DFT results

In2TeO6 [Pnnm]
functional: DFT (r2SCAN)
average net Bader charge per In atom: 2.03 e
average net Bader charge per Te atom: 3.43 e
average net Bader charge per O atom: -1.25 e

RbGe3P3 [Pmc21]
functional: r2SCAN+rVV10
atomic volume: 26.3 Å3/atom

KSe2Tm [No. 166]
functional: r2SCAN+rVV10 shifted to the HSE06 gap
ordinary refractive index at 589 nm: 2.44
refractive index nc at 589 nm: 2.29

C19H16N2O4 [P1]
functional: r2SCAN+rVV10 shifted to the HSE06 gap
long-wavelength refractive index: 1.88
ion-clamped dielectric constant: 3.55
n(589 nm): 1.98
zero-frequency electronic birefringence Δn(0): 0.618
birefringence Δn at 589 nm: 0.780
lowest photon energy with direct absorption coefficient α_dir ≥ 1 μm⁻¹: 3.18 eV